Computed values

| Formula | Space group | Theory | Result |
|---|---|---|---|
| CaAgIn2 | Cmcm | DFT (r2SCAN) | average Bader volume per Ca atom 15.2 Å^3; average Bader volume per Ag atom 25.1 Å^3; average Bader volume per In atom 28.0 Å^3 |
| Sr2Ag3Zn2 | C2/m | DFT (r2SCAN) | average Bader volume per Sr atom 21.2 Å^3; average Bader volume per Ag atom 26.8 Å^3; average Bader volume per Zn atom 21.4 Å^3 |
| InAlP2S8 | P222, orthorhombic | r2SCAN+rVV10 | average Bader volume per In atom 20.4 Å^3; average Bader volume per Al atom 5.2 Å^3; average Bader volume per P atom 10.8 Å^3; average Bader volume per S atom 33.8 Å^3 |
| YSc2Zr3N6 (yttrium scandium zirconium nitride) | C2/m, monoclinic | DFT (r2SCAN) | average Bader volume per Y atom 12.2 Å^3; average Bader volume per Sc atom 9.2 Å^3; average Bader volume per Zr atom 11.3 Å^3; average Bader volume per N atom 13.7 Å^3 |